[PBEsol] AgORb (#139), (001) in-plane biaxial strain of -1.5%: energy relative to the unstrained cell = 2.406 meV/atom, mean in-plane stress, positive in tension = -1.034 GPa
[PET-OMat-S+D3(BJ) (machine-learned potential)] C2K2Pt (#164), (0001) in-plane biaxial strain of +2%: energy relative to the unstrained cell = 3.654 meV/atom, mean in-plane stress, positive in tension = 1.186 GPa
[PET-OMAD-S (machine-learned potential)] MgO2Zn (#123), -1% uniaxial deformation along [100]: energy relative to the unstrained cell = 0.801 meV/atom, uniaxial stress, positive in tension = -2.757 GPa
[rigid-ion Morse (force field)] κ-aluminum oxide, (001) in-plane biaxial strain of +2%: energy relative to the unstrained cell = 9.597 meV/atom, mean in-plane stress, positive in tension = 8.657 GPa
[PET-MAD-S 1.6 (machine-learned potential)] AuPdSn8 (#21), +1.6% uniaxial deformation along [010]: energy relative to the unstrained cell = 0.892 meV/atom, uniaxial stress, positive in tension = 0.732 GPa
[SevenNet-l3i5 (machine-learned potential)] B4CoFeNi2 (#6), -3.6% uniaxial deformation along [100], cell otherwise fixed: energy relative to the unstrained cell = 15.25 meV/atom, uniaxial stress, positive in tension = -17.68 GPa
[r2SCAN] LaTeCl (P4/nmm), -3.6% uniaxial strain along [110]: energy relative to the unstrained cell = 12.66 meV/atom, uniaxial stress, positive in tension = -4.029 GPa
[r2SCAN] chalcopyrite copper gallium selenide, (001)-plane biaxial strain: +2.4%, cell clamped out of plane (remark: doubtful): energy relative to the unstrained cell = 11.01 meV/atom